Within r²SCAN ΔSCF, a Zn atom (with a share of the trapped electrons; neighbours O at 1.95, 2.04 and 2.04 Å; nearest metal Ga at 2.55 Å; 1.67 Å from the defect) at an O vacancy (charge 0; the missing O was bonded to 1 Ga and 2 Zn; nearest metals Ga at 1.5 Å, Zn at 1.7 Å, Zn at 2.8 Å, In at 3.1 Å and Ga at 3.6 Å) in low-density non-crystalline InGaZnO4 (mass density 4.75 g/cm³) (remark: not checked against measurements; a learned potential made the glass) is found to have a ΔEB(Zn 2p) with respect to the pristine-film Zn average of 0.07 eV.